Formula  Space group  Theory  Lightness in the CIE L*a*b* color space  CIELAB a*  CIE b*  CIE 1976 a,b chroma
cubic HfPdCuAl  No. 216  r2SCAN  73  8  12  15
Cu6SnSi  Pmm2  r2SCAN  76  -4  -7  8
orthorhombic Cu5ZnGe  No. 65  r2SCAN  85  5  12  13
monoclinic Sc4Ni2InSi4  No. 12  r2SCAN  75  2  4  4
trigonal Sr3Rh2Pd2Sb4  No. 164  r²SCAN+rVV10  75  0.00  6  6
tetragonal Ba2ZnGa4Al3  No. 115  r2SCAN  80  -1  -2  3
tetragonal Ba2Zn4Ge3Si  No. 115  r2SCAN  76  -2  -5  5
tetragonal AgAu3  No. 139  r2SCAN  89  9  31  33
monoclinic HfZr5N5  No. 12  r2SCAN  83  0.00  6  6
orthorhombic TmPtAl  No. 62  r2SCAN  77  4  2  5
CaCu5  P6/mmm  r2SCAN  84  -1  6  6
tetragonal TiNbRhIr  No. 119  r2SCAN  81  -2  -1  2
hexagonal V4ZnInC2  No. 187  r2SCAN  78  0.00  3  3
rhombohedral Y4PdAg2Ga  No. 166  r2SCAN  70  5  0.00  5
monoclinic Rb2Po5  No. 12  r²SCAN+rVV10  72  0.00  -2  2
tetragonal Ba2AgGa3Ge4  No. 115  r2SCAN  78  1  -1  1
monoclinic BaSrMg2  No. 8  r2SCAN  81  0.00  3  3
Nb2W5Mo5  C2/m  r2SCAN  80  2  0.00  2
monoclinic Sc6GeSb2Se3  No. 12  r2SCAN  68  0.00  1  1
cubic Hf3ZrN  No. 221  r2SCAN  76  4  3  5
trigonal Mg3Cu8Ag  No. 156  r2SCAN  88  4  5  6
tetragonal Ba2IrZnN  No. 123  r²SCAN+rVV10  75  -1  2  2
Y2Au3Zn6  P-62m  r2SCAN  88  1  6  7
TmAlGe  Cmcm  r2SCAN  78  4  -1  4